Task: estimate the DFT (r2SCAN) result for spinel CuZr2S4.
Answer: formation energy -1.55 eV/atom

Task: estimate the DFT (r2SCAN) result for RbInGeCl6 (P21).
Answer: formation energy -1.40 eV/atom